DFT-PBE gives Mg1 N8 Si4 Zn3 (R-3m) an energy of mixing ΔE_mix (reference states: ZnSiN2 and MgSiN2, both in space group R-3m) of -4.728 meV atom⁻¹ and a directional harmonic mean hole mass ⟨1/m_h*⟩⁻¹ of 0.773 m_0.
DFT-PBEsol gives Mg1 N4 Si2 Zn1 (P2/m) (remark: doubtful: it includes the strain energy of another functional's geometry) an energy of mixing ΔE_mix (reference states: ZnSiN2 and MgSiN2, both in space group R-3m) of -9.830 meV atom⁻¹.
rev-vdW-DF2 gives Mg3 N8 Si4 Zn1 (R-3m) (remark: doubtful: it includes the strain energy of another functional's geometry) an energy of mixing ΔE_mix (reference states: ZnSiN2 and MgSiN2, both in space group R-3m) of -4.145 meV atom⁻¹.